Calculated properties

compound & space group & theory & result \\
\hline
orthorhombic InGaSn$_4$ & Immm, no. 71 & r²SCAN & computed VBM–CBM gap 0.00 eV \\
monoclinic Cs$_3$YF$_6$ & P2$_1$/c, no. 14 & r²SCAN & b-axis hole mass m$_h$,b 16 m0; hole effective mass at 3 degrees from the direction perpendicular to the ab plane 20 m0; effective mass of holes at 3° to the a-axis 31 m0 \\
rhombohedral Bi$_2$CoTiO$_6$ & R3, no. 146 & r²SCAN+U shifted to the HSE06 gap & refractive index at 589 nm (E ⊥ c) 2.60; index of refraction for c-polarized light (589 nm) 2.47 \\
orthorhombic HfTi$_3$ & Pmmn, no. 59 & r²SCAN & n(Hf 5d) per atom summed over filled states 3.3; centre of gravity of the occupied Hf 5d states with respect to the Fermi energy -1.73 eV; n(Ti 3d) per atom summed over filled states 2.9; centre of gravity of the occupied Ti 3d states with respect to the Fermi energy -1.39 eV \\
orthorhombic Ta$_2$Pt$_3$Se$_8$ & Pbam, no. 55 & r²SCAN & 11 component of the elastic stiffness tensor in Voigt notation 36.2 GPa; 12 component of the elastic stiffness tensor in Voigt notation 15.0 GPa; 13 component of the elastic stiffness tensor in Voigt notation 10.2 GPa; 22 component of the elastic stiffness tensor in Voigt notation 54.7 GPa; 23 component of the elastic stiffness tensor in Voigt notation 13.9 GPa; 33 component of the elastic stiffness tensor in Voigt notation 139 GPa \\
tetragonal Ba$_2$AgAu$_4$Sb$_3$ & P-4m2, no. 115 & r²SCAN+rVV10 & minimum gold–antimony bond distance d$_{min}$ 2.70 Å; minimum silver–gold bond distance d$_{min}$ 2.77 Å; minimum barium–gold bond distance d$_{min}$ 3.62 Å \\
Cu7Ag & Pmmm & r²SCAN & n(Cu 3d) per atom summed over filled states 9.8; centre of gravity of the occupied Cu 3d states with respect to the Fermi energy -2.91 eV; n(Ag 4d) per atom summed over filled states 9.8; centre of gravity of the occupied Ag 4d states with respect to the Fermi energy -5.44 eV \\
monoclinic Cs$_2$LiPaSe$_4$ & P2/m, no. 10 & r²SCAN+rVV10 shifted to the HSE06 gap & principal refractive index at 589 nm (axis inclined 46° to c) 2.35; n (E ∥ b, λ = 589 nm) 2.60; index of refraction at 30° to the a-axis for a wavelength of 589 nm 2.66 \\
Ni3Cr(PO4)4 & Pm & r²SCAN+U & D(E$_F$) 0.10 per eV per atom \\
monoclinic CsLiHgBr$_4$ & P2$_1$/m, no. 11 & r²SCAN+rVV10 & enthalpy of formation -1.31 eV atom⁻¹ \\
Hf3Zr3MnSb2 & P-62m & r²SCAN & net magnetic moment μ 0.00 μB/atom \\
tetragonal IrZn$_3$ & I4/mmm, no. 139 & r²SCAN & enthalpy of formation -0.26 eV atom⁻¹ \\